{"formula": "interstitial Fe atom in organosilicate glass (SiCOH) with CH3:Si = 1:1", "case": "defect charge 0, energetically preferred site of each cell, arithmetic mean over cells", "xc": "r2SCAN", "remark": "the glass is a bond-switching model", "Bader charge of Fe [e]": 1.05, "M_tot [μB]": 4}
{"formula": "TiTaN2", "sg": "I41/amd", "case": "Fe migration by the interstitial mechanism, an ordered alloy", "xc": "r2SCAN", "Q_B(Fe, TS) from Bader charge analysis [e]": 0.03, "Fe magnetic moment at the saddle point [μB]": 0, "V_rel (saddle point) [Å^3]": 16.9, "minimum Fe-N distance at the transition state [Å]": 1.83, "minimum Fe-Ti distance at the transition state [Å]": 1.85, "minimum Fe-Ta distance at the transition state [Å]": 2.29}
{"formula": "RuSi", "sg": "Pm-3m", "case": "Fe migration by the interstitial mechanism", "xc": "r2SCAN", "Q_B(Fe, TS) from Bader charge analysis [e]": -0.67, "Fe magnetic moment at the saddle point [μB]": 0.97, "V_rel (saddle point) [Å^3]": 20.7, "minimum Fe-Si distance at the transition state [Å]": 1.99, "minimum Fe-Ru distance at the transition state [Å]": 2.13}
{"formula": "OsAl", "sg": "Pm-3m", "case": "Fe migration by the vacancy mechanism, on Os's site, paired with a vacancy of Os", "xc": "r2SCAN", "Q_B(Fe, TS) from Bader charge analysis [e]": -0.34, "Fe magnetic moment at the saddle point [μB]": 2.45, "V_rel (saddle point) [Å^3]": 1.1, "minimum Fe-Al distance at the transition state [Å]": 2.49, "minimum Fe-Os distance at the transition state [Å]": 2.80}
{"formula": "TiN", "sg": "Fm-3m", "case": "cleavage through a sheet of Fe on Ti sites in the (100) plane, 2.79 Fe per nm² or 1 per 4 primitive cells of the plane, neutral cell, cut between atomic planes 2.12 Å apart, with Ti and N outermost on both sides, with Fe in the crystal before cleaving", "xc": "r2SCAN", "Bader charge on Fe [e]": 1.25, "closest Fe-N contact [Å]": 2.147, "local magnetic moment on Fe [μB]": 3.37, "elongation along the sheet normal [Å]": 0.03}